First-principles data

Crystal & Symmetry & Case & Method & Remark & Result \\
\hline
Ni₃RuV₃Si₅ & No. 160 & - & r2SCAN & - & density of states within about 0.4 eV of the Fermi level 0.460 states/eV per atom; spin polarisation near the Fermi level 3.80 %; largest spin moment on one atom 0.932 μB \\
GaPt₅As & No. 123 & - & PET-OMat-S (machine-learned potential) & without LO-TO splitting & highest zone-center phonon frequency 233 cm⁻¹ \\
ZrCo5 & F-43m & -3.6% uniaxial strain along [111] & PBEsol+DMFT & - & largest lasting moment of a d shell in the paramagnet 1.351 μB; largest instantaneous moment of a d shell 1.761 μB; mass enhancement of the quasiparticles 2.683 \\
YGdO₄ & No. 12 & C2/m ordered phase, 64% dissimilar pairs & PBEsol & - & volume 13 Å³ per atom \\
PtPdRb₂O₄ & No. 38 & (100)-plane biaxial strain: -1.2% & PBEsol+DMFT & - & largest lasting moment of a d shell in the paramagnet 0.075 μB; largest instantaneous moment of a d shell 0.909 μB; mass enhancement of the quasiparticles 1.008 \\
Ag2ReF6 & P-3m1 & - & HSE06 & - & net magnetic moment 0.3 μB per atom \\
PbInZn₄Si₂As₈ & No. 38 & +1% uniaxial deformation along [010] & r2SCAN & - & volume 24 Å³ per atom \\
Al₅Ni₂Ru₃ & No. 10 & (001)-plane biaxial strain: +0.75% & r2SCAN & - & longest distance from Ni to its first shell of neighbours 3.045 Å; strain normal to the (001) plane -0.540 % \\